DFT results

crystal & space group & case & functional & remark & result & measured \\
\hline
lanthanum nickel tin phosphide (LaNi$_2$SnP) & P4/nmm & - & DFT (PBEsol) & - & lowest optical phonon at the zone centre (negative if imaginary) 46.22 cm⁻¹ & - \\
YPtAg2 & I4/mmm & neutral Ag vacancy, 36-atom cell, from the pure elements & MACE-MPA-0 (machine-learned potential) & - & formation energy 0.7 eV & - \\
MgV$_2$O$_2$F$_6$ & C2 & neutral native O interstitial, 33-atom supercell & PBE0 & - & theoretical gap between filled and empty levels 3.824 eV; net spin moment of the cell 6 μB; largest spin moment on one atom 0.917 μB & - \\
Pd$_7$Au$_2$ intermetallic & P-31m & neutral Pd-on-Au antisite defect, 27-atom supercell & HSE06 hybrid DFT & - & density of states within about 0.4 eV of the Fermi level 1.085 states/eV per atom & - \\
cobalt silicide (Co$_3$Si) & P6$_3$/mmc & Ta-for-Co substitution, 1 out of 18 & AM05 & doubtful: it includes the strain energy of another functional's geometry & substitution energy 0.1 eV & - \\
Zr$_2$CoGa intermetallic & P2$_1$/m & (010) slab, slab thickness = 3.7 Å & vdW-DF3-opt2 & doubtful: it includes the strain energy of another functional's geometry & surface energy 1.9 J/m2 & - \\
La2CdZnAs2O2 & P-4m2 & neutral La vacancy, 32-atom cell, from the pure elements & MACE-MPA-0+D3(BJ) (machine-learned potential) & - & formation energy 8.0 eV & - \\
SrIrZn$_2$ intermetallic & R3m & - & r2SCAN meta-GGA & - & lattice constant a 4.359 Å; lattice constant c 16.10 Å & - \\
InAl$_3$N$_2$P$_2$ & P3m1 & - & DFT (PBEsol) & - & volume 16 Å³/atom & - \\
PdV$_2$S$_2$Se$_4$ & C2/m & - & HSE06 hybrid DFT & doubtful: it includes the strain energy of another functional's geometry & formation energy -0.7 eV/atom & - \\
scandium indium nitride (Sc$_4$In$_3$N$_7$) & Imm2 & Al-for-In substitution (site 3 of 3), 1 out of 6 & r2SCAN+rVV10 & - & substitution energy -2.4 eV & - \\
sodium calcium aluminum phosphide (Na$_3$Ca$_3$AlP$_4$) & P6$_3$mc & Si-for-P substitution (4-fold site), 1 out of 16 & r2SCAN meta-GGA & - & lattice constant a 9.167 Å; lattice constant c 7.065 Å; mean distance from the doped site to its nearest neighbour 2.487 Å; change in volume per atom 0.786 % & - \\
In$_4$SSe$_2$Te$_3$ & Cm & Ge-for-In substitution (next to 5 Te), 1 out of 12 & rMS-RPBEl & doubtful: the cells may differ in a second way, such as a distortion that only some of them made, so their differences needn't come from the stated change & density of states within about 0.4 eV of the Fermi level 0.276 states/eV per atom & - \\
TaRhCuGa & F-43m & - & HSE06 hybrid DFT & - & theoretical widest gap near the Fermi level 0.438 eV; theoretical gap between filled and empty levels 0.438 eV & - \\
ReCoBa$_2$O$_6$ & Fm$\bar{3}$m & neutral Co antisite on the Re site, 40-atom supercell, referenced to the pure elements & r2SCAN meta-GGA & not the ground state & formation energy 2.5 eV & - \\
Pd$_3$Al intermetallic & I4/mcm & neutral C interstitial, 32-atom supercell & MS-PBEl & - & density of states within about 0.4 eV of the Fermi level 0.414 states/eV per atom & - \\
Fe$_5$Co$_3$Ni$_2$ intermetallic & C2/m & - & DFT (PBEsol) & - & volume 11 Å³/atom & - \\
Ca$_2$In$_8$Ga intermetallic & Cmmm & Ge-for-In substitution (site 3 of 3), 1 out of 24 & PET-MAD-S 1.6 (machine-learned potential) & - & substitution energy 0.3 eV & - \\
potassium lanthanum oxide (KLaO$_2$) & P6$_3$/mmc & Au-for-K substitution, 1 out of 8 & MS1 & - & theoretical widest gap near the Fermi level 3.818 eV; theoretical gap between filled and empty levels 3.818 eV & - \\
high-pressure UO$_3$ & - & P-for-O substitution (site 1 of 3), 1 out of 24 & r2SCAN meta-GGA & - & theoretical widest gap near the Fermi level 1.104 eV; theoretical gap between filled and empty levels 0.033 eV & undoped UO3 (phase not stated): band gap = 2.3 eV \\
Ta$_5$Mo$_2$ intermetallic & R-3m & (0001) slab, slab thickness = 6.5 Å & PET-MAD-S 1.6 (machine-learned potential) & - & surface energy 3.5 J/m2 & - \\
TiNiCu$_2$ intermetallic & P4/nmm & - & PET-OMat-S (machine-learned potential) & - & lowest optical phonon at the zone centre (negative if imaginary) 89.39 cm⁻¹ & - \\
niobium nickel germanide (NbNiGe) & Pnma & (100) slab, slab thickness = 6.2 Å & optB86b-vdW & doubtful: it includes the strain energy of another functional's geometry & surface energy 2.8 J/m2 & - \\
BeCdHgTe3 & Cm & - & r2SCAN meta-GGA & - & formation energy -0.4 eV/atom & - \\
Si$_2$GeSn & Imm2 & neutral Si vacancy (next to 1 Ge, 1 Si and 2 Sn), 32-atom supercell & DFT (PBEsol) & - & mean outward shift of the defect site's first shell of neighbours -0.298 Å; largest shift of a host atom 0.478 Å & - \\
Hf2S & P63/mmc & Mo substituting for Hf, 1 in 16 & HSE06 hybrid DFT & doubtful: it includes the strain energy of another functional's geometry & substitution energy 2.3 eV & - \\
sodium iridium sulfide (NaIrS$_2$) & P-3m1 & (10-10) slab, slab thickness = 12.6 Å & vdW-DF3-opt2 & - & theoretical smallest direct gap 0.318 eV & - \\
ZnIn5Te8 & C2 & neutral Te vacancy (site 2 of 4), 28-atom cell, from the pure elements & r2SCAN meta-GGA & - & formation energy 0.5 eV & - \\
CrIr7 & Fm-3m & Pt substituting for Ir (next to 12 Ir), 1 in 28 & HSE06 hybrid DFT & - & density of states within about 0.4 eV of the Fermi level 0.617 states/eV per atom; spin polarisation near the Fermi level 15.45 %; largest spin moment on one atom 3.094 μB & - \\
LaPtSn intermetallic & P31m & - & r2SCAN meta-GGA & - & lattice constant a 7.693 Å; lattice constant c 4.200 Å & - \\
Co$_2$NiCu$_3$ intermetallic & P3m1 & (11-20) slab, slab thickness = 6.2 Å & vdW-DF-cx & doubtful: it includes the strain energy of another functional's geometry & surface energy 2.7 J/m2 & - \\
yttrium scandium chromium oxide (YScCr$_2$O$_8$) & I-4m2 & - & DFT (PBEsol) & without LO-TO splitting & highest zone-center phonon 891 cm-1 & - \\